| Crystal | Symmetry | Case | Theory | Remark | Result |
|---|---|---|---|---|---|
| a free-standing (110) film of 8 cation layers cut from monoclinic (P21/c) HfO2 | - | with 1 NH3 taken up on each face per 38 Å² cell | r2SCAN+rVV10 | not checked against measurements; sensitive to the arrangement of H | magnitude of the difference between its faces' vacuum levels 0.00 eV; change in ionisation energy from the bare film (from the bulk band edge, mean of both faces) -1.33 eV |
| rhodium (Rh) | Fm-3m, no. 225 | free-standing 0.95 nm thick (100) film, number of atomic layers N = 5 | r²SCAN | - | relaxed interlayer spacing (layers 1 and 2 from the top) 1.812 Å; relaxed interlayer spacing (layers 2 and 3 from the top) 1.918 Å; relaxed interlayer spacing (layers 3 and 4 from the top) 1.918 Å |
| beta-gallium oxide | C2/m, no. 12 | H–F complex (H$_{i}$–F$_{O}$), lowest formation energy configuration for each q | DD-r2SCAN | the pair may not be bound; not checked against measurements | lowest principal value of the elastic dipole (positive if it expands the crystal) (charge +2, Fermi level at the valence band top) 2.0 eV; middle principal value of the elastic dipole (positive if it expands the crystal) (charge +2, Fermi level at the valence band top) 6.3 eV; highest principal value of the elastic dipole (positive if it expands the crystal) (charge +2, Fermi level at the valence band top) 7.0 eV |
| elementary step CHCH(O)CHC* + O* → CCHCH(C)O* + OH* on Ir(111) | - | - | harmonic transition-state theory on r2SCAN+rVV10//rev-vdW-DF2 | the same calculation in rev-vdW-DF2 missed its lab check on barriers; a much lower path may exist | log10 of the forward rate constant in s⁻¹ (200 °C, per site at unit coverages) -3.2; log10 of the forward rate constant in s⁻¹ (300 °C, per site at unit coverages) -0.3; log10 of the forward rate constant in s⁻¹ (400 °C, per site at unit coverages) 1.8; log10 of the backward rate constant in s⁻¹ (300 °C, per site at unit coverages) 1.2 |
| hydroxylated anatase TiO$_2$(001) with 4.7 singly coordinated OH per nm², after adsorbing 1.6 HF per nm² | - | removal of one surface atom as H2O(g), simulation cell with a 1.28 nm² cross-section parallel to the surface | rev-vdW-DF2//r2SCAN+rVV10 | not checked against measurements; a rebuilt layer, which a real surface needn't reach; an upper bound | removal energy (at the easiest site found, with any ligands taken from the surface) 0.94 eV |
| monoclinic zirconia | P2$_1$/c, no. 14 | H–F complex (H$_{i}$–F$_{O}$), charge 0, on the O site with 3 Zr at 2.05 to 2.16 Å, atom: F with 3 Zr at 2.17 to 2.31 Å and 6 O at 2.54 to 2.81 Å, part of the defect | r²SCAN | - | Bader charge of F (ground state) -0.81 e |
| removal of one hydrogen atom from an isolated SnH$_3$(SH) molecule to leave SnH$_2$(SH) | - | - | CCSD(T)//ωB97X-D3(BJ) | not checked against measurements | bond dissociation energy at 0 K 3.12 eV |
| Pt$_3$I$_8$ | P4$_1$2$_1$2, no. 92 | - | RPBE//rev-vdW-DF2 | not checked against measurements | formation energy (from solid Pt and I₂ gas) -0.14 eV per atom |
| tetragonal (P42/nmc) HfO2 with Ti on 6.25% of the cation sites | - | clamped to the polar phase's (111) plane at -2% biaxial strain, in its own lowest orientation, one quasi-random Hf30Ti2O64 cell | HSE06 on r2SCAN+rVV10 geometries | not checked against measurements; the tetragonal cell is distorted, and is tetragonal only on average | calculated band gap (counting any defect levels) 5.02 eV |
| corundum (alumina) | - | Os atom occupying an Al lattice site, overall spin moment 1 μB when the defect charge is -2, 0 μB when it is -3 | r²SCAN | one charge is never the lowest (negative U); one vibration describes it poorly; from an extrapolated curve; such values missed their lab check | Huang Rhys factor (charge -3, from the geometry of charge -2) 57 |
| α-cristobalite SiO2(101) with 4.9 single silanols per nm² | - | C atom (in C4H10AlO4; bonded to 3 H and O) of the adsorbed product of the step O-AlMe(OiPr)* + O3 → O-Al(OiPr)(OOOMe)* (earlier: AlMe2(OiPr) monomer binds at O-H and loses Me as CH4), coverage 0.61 per nm² | PBEsol ΔSCF on r2SCAN+rVV10 geometries | its lab check passed, but had no case like this; the product may have lower forms | core-level C 1s binding energy (from the vacuum level of the adsorbate-free surface, calibrated to one measured line) 292.56 eV |
| exit-channel complex of the protolysis InF$_3$(g) + HI(g) → InF$_2$I(g) + HF(g) | - | spin multiplicity 1 | r2SCAN-D4//ωB97X-D3(BJ) | not checked against measurements | enthalpy at 298 K relative to the separated reactants -155.3 kJ/mol |
| clean Mo(110) | - | surface Mo atom (bonded to 10 Mo, and to N and C of the adsorbate; 0.1 Å above the adsorbate-free surface's top heavy atom) beside intact adsorbed 1,2,4-triazole, surface coverage 0.89 nm⁻² | PBEsol ΔSCF on r2SCAN+rVV10 geometries | its lab check passed, but had no case like this | core-level Mo 3d5/2 binding energy (from the Fermi level, calibrated to one measured line) 227.93 eV; core-level Mo 3d5/2 binding-energy shift (relative to the substrate's own line) 0.03 eV |
| [Ga(H$_2$O)$_6$]³⁺ + C$_3$H$_3$N$_2$⁻ ⇌ [Ga(C$_3$H$_4$N$_2$)(OH)(H$_2$O)$_4$]²⁺ + H$_2$O in water | - | ligand, in any protonation state: pyrazole | LC-ωPBE-D3(BJ)/SMD//B3LYP-D4 with no outer waters | the same calculation in ωB97M-V/SMD missed its lab check; the method's mean absolute error on like measurements is 8.8 log units | log10 of the binding constant at 25 °C 28.3 |
| gaseous TaMe3 | - | - | PBE0-D3(BJ) | a ground state's spin is unsure | energy of the triplet relative to the singlet -2.1 kJ/mol |
| two-atom system of uncharged Cl and Zr in free space | - | lowest-lying state found, measured from the free-atom dissociation limit | scalar-relativistic MP2 | not checked against measurements; less sure, as one determinant describes the pair poorly | interaction energy (1.8 Å apart) -0.816 eV; interaction energy (2 Å apart) -3.627 eV |
| vacancy-compensated Mg-doped Pca2₁ ZrO$_2$, Mg on 3.12% of cation sites and vacancies on 1.56% of O sites | - | (001) thin film under +1% epitaxial strain, equal biaxial, one Zr$_{31}$MgO$_{63}$ SQS supercell, single-domain, Cartesian 1 along the longest lattice vector of the polar cell, 3 along +P with fluorite as the zero of polarization | r2SCAN+rVV10 | not checked against measurements | elastic constant C11 307 GPa; elastic constant C22 364 GPa; elastic constant C33 358 GPa; elastic constant C23 114 GPa; elastic constant C13 89 GPa; elastic constant C12 107 GPa |
| Zn-Zr co-doped wurtzite Al$_{0.75}$Sc$_{0.25}$N with 4.17% Zn and 4.17% Zr on the cation sites | - | 0 GPa, Al$_{32}$Sc$_{12}$Zr$_2$Zn$_2$N$_{48}$ quasirandom supercell, single configuration | r2SCAN+rVV10 | - | static permittivity perpendicular to c (at fixed strain) 9.57; static permittivity along c (at fixed strain) 12.95 |
| bare Cu(111) | - | reaction Ru(EtCp)2 → Ru(EtCp)* + EtCp* (Ru(EtCp)2 = bis(ethylcyclopentadienyl)ruthenium) at a full inhibitor layer of acetic acid (bound by AcOH → C2H3O2* + ½ H2; 6.7 per nm²), less one molecule per cell,, 1.48 nm² cell | r2SCAN+rVV10 | not checked against measurements; an unconfirmed saddle; the inhibitors move aside, over an unknown barrier | transition-state energy (relative to the separated reactants) 2.74 eV; activation barrier (from the adsorbed state) 3.49 eV; shift of the transition-state energy by the inhibitor (inhibited less uninhibited surface, each at its best site) 2.88 eV |
| amorphous 1:2:1 indium-gallium-zinc oxide | - | O atom (bonded to 1 In and 2 Ga; 2.71 Å from the defect) at an O vacancy holding one H (charge +1; as H on metal; the missing O was bonded to 1 In, 2 Ga and 1 Zn; nearest metals Zn at 1.9 Å, In at 2.0 Å, Ga at 2.4 Å, Ga at 2.9 Å and Ga at 3.2 Å) | HSE06 on r2SCAN geometries | such values missed their lab check; a learned potential made the glass; includes a lasting rearrangement of the glass | quadrupole coupling C_Q of ¹⁷O 5.86 MHz |
| wet-etch step in which aqueous OH⁻ breaks the Ga-O bond of the Ga$_2$O$_3$ cluster model Ga(OH)F(H$_2$O)-OGa(OH)$_2$(H$_2$O) | - | explicit solvation by 3 extra waters, 1 molar etchant, hydrolytic mechanism | r2SCAN-D4/SMD//B3LYP-D4 | this method missed its lab check; includes the metal's uptake of water; the metal may hold too few waters; forms with a further bridge, which can be much lower, were left out | Gibbs energy of the reactant complex relative to the separated reactants (25 °C) -64.9 kJ/mol; Gibbs energy of the transition state relative to the separated reactants (Ga-O breaks, 25 °C) -44.3 kJ/mol; Gibbs energy of the product complex relative to the separated reactants (25 °C) -54.0 kJ/mol |
| the gas-phase ion-pair formation e⁻ + RhCp(C2H4)2 → RhCp(C2H4)⁻ + C2H4⁺ + e⁻ | - | - | PBE0-D3(BJ)//ωB97X-D3(BJ) | not checked against measurements | thermochemical threshold energy at 0 K 10.94 eV |
| low-density amorphous InGaZnO$_4$ (5.53 g/cm³) | - | O atom (bonded to 3 In and 1 Zn; 3.23 Å from the defect) at an O vacancy (charge +2; the missing O was bonded to 2 In and 1 Zn; nearest metals In at 2.2 Å, In at 2.4 Å, Zn at 2.6 Å, Zn at 3.7 Å and Zn at 3.7 Å) | r²SCAN | such values missed their lab check; a learned potential made the glass | quadrupole coupling C_Q of ¹⁷O -1.16 MHz; field-gradient asymmetry η 0.50 |
| the aqueous cleavage of the Ti-O bond of Ti(OH)3-OSi(OH)3 (a cluster model of a silicate of Ti) by H3PO4 | - | 3 further explicit waters, etchant at 1 mol/L, a path on which the metal first binds the new group | ωB97M-V/C-PCM//B3LYP-D4 | this method missed its lab check; the metal has fewer neighbors than in many solids, so may react far more easily than its film; the metal may hold too few waters; ωB97M-V's barriers on metals are below measured ones; forms with a further bridge, which can be much lower, were left out | Gibbs energy barrier at 25 °C (largest rise from the reactants or any minimum reached first, even off the path) 52.8 kJ/mol; log10 of the Eyring rate per bond in s⁻¹ (25 °C, 1 mol/L of etchant) 3.5 |